Calculations on BaPtBiO6 (P312, No. 149) with rSCAN (remark: doubtful: the average over energy may be far from the value at the Fermi level itself, and can even change the other way) yield a density of electronic states g(E) within roughly 0.4 eV on either side of the Fermi level of 0.624 states/eV per atom.
Calculations on Hf3TiBi2As2 (P-3m1, No. 164) (P-3m1 order with 0% unlike pairs) with HSE06 hybrid DFT yield a density of electronic states g(E) within roughly 0.4 eV on either side of the Fermi level of 0.272 states/eV per atom.